Compound & Symmetry & Method & Cell volume per atom [Å³/atom] \\
\hline
rhombohedral Ca$_{3}$ZnMnO$_{6}$ & R$\bar{3}$c, no. 167 & r2SCAN & 11.5 \\